{"compound": "La- and F-doped o-ZrO2 (Pca2₁), La on 12.5% of cation sites and F on 6.25% of anion sites", "system": "mechanically free, single Zr28La4O60F4 SQS, monodomain, long axis as 1, polarization as 3, sign of P taken from the fluorite reference", "method": "LDA", "remark": "not checked against measurements", "stiffness coefficient C11 [GPa]": 336, "stiffness coefficient C22 [GPa]": 347, "stiffness coefficient C33 [GPa]": 358, "stiffness coefficient C23 [GPa]": 140, "stiffness coefficient C13 [GPa]": 128, "stiffness coefficient C12 [GPa]": 143}
{"compound": "gas-phase dissociative electron attachment e⁻ + HfF2(NMe2) → HfF2⁻ + NMe2", "method": "r2SCAN-D4//ωB97X-D3(BJ)", "remark": "not checked against measurements", "minimum energy thermochemically required for the reaction at 0 K [eV]": 3.18}
{"compound": "Ni4 Zn1 Zr1", "space_group": "F-43m", "system": "after r2SCAN structural relaxation", "method": "r2SCAN + Boltzmann transport with a constant mean free path", "remark": "this method missed its lab check; the bands' parts of the mean Hall coefficient nearly cancel, so unequal scattering could change even its sign", "weak-field ordinary Hall coefficient at 295 K [×10⁻¹⁰ m³/C]": 2.95}
{"compound": "gaseous Fe(CO)", "system": "name: carbonyliron", "method": "ωB97M-V//ωB97X-D3(BJ)", "remark": "not checked against measurements; a ground state's spin is unsure; spin-contaminated; the neutral has a lower form", "E(neutral) − E(anion) with both at the neutral equilibrium geometry [eV]": 0.90, "electron affinity E(optimized neutral) − E(optimized anion) [eV]": 0.97}